Computed values

According to r2SCAN+rVV10, Li2ZnSiTe4 (space group #121) has a density of 4.52 g/cm³, an energy above competing phases of 29 meV/atom and a cohesive energy of 3.06 eV/atom.
According to DFT-r2SCAN, TiGa2Al (space group #123) has a volume of 15.3 Å³ per atom.
According to DFT-r2SCAN, InSiSe3 (space group #148) has a binding energy of a hydrogen-like donor of 21.4 meV, an orbital radius of a hydrogen-like donor of 30.1 Å and a static permittivity that screens a point charge of 11.4.
At the DD-RSH-CAM with spin-orbit coupling level, Ca2In2S5 (space group #164) shows a computed excess of the least direct gap over the band gap by DD-RSH-CAM of 0.00 eV.